Calculated properties

amorphous Si3N4 with 4.3 NH2 and 4.3 NH per nm², reaction NH2* + Hhfac → hfac* + NH3 (Hhfac = hexafluoroacetylacetone (enol)), 1.16 nm² cell, gas at 10 Pa by transition-state theory on HSE06-D3(BJ)//r2SCAN+rVV10 (remark: r2SCAN+rVV10 missed its lab check on sticking probabilities; a lower path may exist; its edge-sharing tetrahedra may be unusually reactive; one patch of a glass that a learned potential made; the slab has a lower form) -> log10(net TOF / s⁻¹) at 150 °C, without competing reactions -2.8, log10(net TOF / s⁻¹) at 250 °C, without competing reactions -2.6, log10(net TOF / s⁻¹) at 350 °C, without competing reactions -2.4, log10(net TOF / s⁻¹) at 450 °C, without competing reactions -2.2
polar orthorhombic (Pca21) HfO2 with Y on 6.25% of the cation sites, compensating vacancies on 1.56% of the O sites and uncompensated vacancies on 1.56% of the O sites, stress-free, one quasi-random Hf30Y2O62 cell, uniform polarization reversal with oxygen crossing the cation planes, through Pbcm by r2SCAN+rVV10 (remark: this method missed its lab check; real films switch at far lower fields) -> intrinsic coercive field for forward switching, from the steepest slope of the energy path 18.6 MV/cm, intrinsic coercive field for backward switching, from the steepest slope of the energy path 17.1 MV/cm